DFT results

| compound | symmetry | method | result |
|---|---|---|---|
| Hf6MnAs2 | P-62m, no. 189 | r²SCAN | energy of formation -0.62 eV/atom |
| Cs2KSbBr6 | P21/c | r2SCAN+rVV10 | mean Bader basin volume (Cs) 40.4 Å³; mean Bader basin volume (K) 20.7 Å³; mean Bader basin volume (Sb) 20.1 Å³; mean Bader basin volume (Br) 43.2 Å³ |
| Ti4TaRu | C2/m, no. 12 | r²SCAN | elastic constant (C46) -5.5 GPa |
| GdNiGe | Pnma | r²SCAN | log moment slope with log volume 0.02; hydrostatic bulk modulus 104 GPa |
| C10H8N2O4Zn | P-1, no. 2 | r2SCAN+rVV10 | field gradient Vzz (Zn) -3.40 ×10²¹ V/m²; field gradient's asymmetry (Zn) 0.41; quadrupole coupling size (Zn) 10.0 MHz; highest NQR line (Zn) 2.92 MHz |
| RbLi2VS4 | Ama2, no. 40 | r2SCAN+rVV10 | hole mass (along b) 1.3 m_e; hole mass (along a) 1.4 m_e; hole mass (along c) 2.0 m_e |
| CaAg4Zn2 | I4/mmm, no. 139 | r²SCAN | electrons per atom (filled shells, Ag 4d) 9.9; band centre from the Fermi level (filled shells, Ag 4d) -5.19 eV; electrons per atom (filled shells, Zn 3d) 10; band centre from the Fermi level (filled shells, Zn 3d) -7.57 eV |
| NdAu3Al7 | R-3c, no. 167 | r²SCAN | mean Bader basin volume (Nd) 19.4 Å³; mean Bader basin volume (Au) 35.5 Å³; mean Bader basin volume (Al) 10.6 Å³ |